At the hybrid DFT (HSE06) level, the (0001) surface of Ba3AlN3 [P63/m] (11.1 Å film) shows a calculated E<sub>g</sub>^dir of 1.477 eV.